{"compound": "α-gallium(III) nitride", "system": "K_Ga center, charge 0, spin 1, about Cs symmetry, nucleus: Ga with 4 N at 1.94 to 2.00 Å, 4.95 Å from the atom with the most spin", "method": "DD-PBE0 on HSE06 geometries", "remark": "the isotropic part lacks core polarization", "isotropic ⁶⁹Ga hyperfine coupling a [MHz]": -3.83, "axial ⁶⁹Ga hyperfine coupling b (A∥ = a + 2b) [MHz]": 0.15}